formula; symmetry; system; theory; result
Na₂Ga₂O₂SSe; Pm; +1% biaxial strain in the (001) plane; DFT-PBEsol; "lowest zone-center optical phonon frequency (negative if imaginary) 71.58 1/cm; mean clamped-ion dielectric constant 4.077; mean long-wavelength refractive index 2.019"
Ti₂SSe₂Te; P3m1; -; rVV10; lowest zone-center optical phonon frequency (negative if imaginary) 27.10 1/cm
Y2O2BrI; P4mm; -; rVV10; lowest zone-center optical phonon frequency (negative if imaginary) 61.10 1/cm
MoIr3; P63/mmc; -1.2% biaxial strain in the (11-20) plane; PET-MAD-S 1.6 (machine-learned potential); lowest zone-center optical phonon frequency (negative if imaginary) 93.51 1/cm